First-principles data

## zinc-blende SiC, C on the Si site complexed with O at the C position, 3C polytype, charge +1, C3v symmetry
r²SCAN results
mean separation of the defect's carbon atom from 3 neighbouring carbon atoms: 1.572 angstrom
⟨d(O–Si)⟩ over 3 Si neighbors of the defect O: 1.840 angstrom
net integrated spin magnetization: 1 μ_B

## wurtzite GaN (P63mc), Pt at the Ga position, charge +2, spin 1/2, about Cs symmetry, nucleus: Ga with 4 N at 1.92 to 2.01 Å, 3.28 Å from the atom with the most spin, mean of 2 alike
r2SCAN on HSE06 geometries results
remark: the isotropic part lacks core polarization; in a test radical the isotropic part was over 25% off the all-electron value
isotropic hf interaction constant a of ⁶⁹Ga: 19.5 MHz
axial hyperfine coupling constant b of ⁶⁹Ga (with A∥ = a + 2b): 3.04 MHz

## HfO2 (Pca21), C on O's site, on the O site with 4 Hf neighbours at a mean 2.18 Å, net spin 1 μB at charge -1 and 0 μB at charge -2
DD-r2SCAN results
remark: such barriers missed their lab check, and real ones can be far lower
classical thermal barrier for electron capture from the 1D configuration-coordinate model, starting charge state -1: 1.12 eV
electron capture barrier from Marcus theory (initial charge state -1): 1.10 eV
hole capture barrier from Marcus theory (initial charge state -2): 1.42 eV

## CH3C(CH2)OH on η2-CuAl(001) with mixed Al/Cu termination (cell axes ordered b < c < a)
detailed balance with unit sticking on optB88-vdW//rev-vdW-DF2 results
remark: the same calculation in rev-vdW-DF2 missed its lab check on binding energies
common logarithm of the desorption rate coefficient k_des in s⁻¹ at 200 °C: -1.3
common logarithm of the desorption rate coefficient k_des in s⁻¹ at 300 °C: 2.1
common logarithm of the desorption rate coefficient k_des in s⁻¹ at 400 °C: 4.4